{"formula": "Ir", "sg": "Fm-3m", "case": "Al-C pair (Al on Ir's site and interstitial C), 108-site supercell, 2.18 Å apart, sharing 4 host neighbours, C beside 5 Ir", "xc": "r²SCAN", "relaxation volume difference ΔΩ_rel (pair minus sum of isolated defects) [Å3]": -0.4, "largest displacement among the host lattice atoms [Å]": 0.12, "QTAIM atomic charge q(Al) [e]": 2.26, "shortest aluminum-iridium distance [Å]": 2.60, "off-center displacement of Al [Å]": 0.19, "QTAIM atomic charge q(C) [e]": -0.86}
{"formula": "ligand exchange [ZrCl(H2O)7]³⁺ + Cl⁻ → [ZrCl2(H2O)6]²⁺ + H2O in water", "xc": "DLPNO-CCSD(T)/CBS//B3LYP-D4 plus ωB97M-V/SMD solvation with no outer waters", "remark": "the same calculation in ωB97M-V/SMD missed its lab check; the method's mean absolute error on like measurements is 9.5 log units", "log10 K_assoc at T = 25 °C": 11.2}